InPdSr (space group Pnma) | HSE06 | density of states N(E) averaged over approximately EF ± 0.4 eV: 0.430 states/eV per atom
LaP4ScY2 (space group P2/m), neutral Sc interstitial, 32 atoms/cell | HSE06 | density of states N(E) averaged over approximately EF ± 0.4 eV: 0.208 states/eV per atom
O8Si3Sn (space group Immm) | rigid-ion Morse (force field) | V/N: 9.3 A^3/atom
BrI2La (space group P2_1/m), neutral La vacancy, 32-atom cell, chemical potentials of the pure elements | SevenNet-0+D3(BJ) (machine-learned potential) | energy of formation: 6.18 eV